First-principles data

| Crystal | Symmetry | Theory | Result |
|---|---|---|---|
| Ca3Ga2Te2O12 | P1 | DFT (r2SCAN) | shear modulus of elasticity 81 GPa; Young's modulus E 208 GPa |
| RbNbTeO6 | Imma | r²SCAN+rVV10 | mean atomic volume 15.0 A^3/atom |